Computed values

Formula; Space group; Case; Theory; Remark; Result
LaO6PtSb; P312; biaxial ε_∥ = -0.8%, (10-10) plane; SevenNet-l3i5 (machine-learned potential); -; volume 14.2 Å^3/atom
FeMn3Pt4; P4/mmm; -; LAK; not the ground state; computed E_g 0.00 eV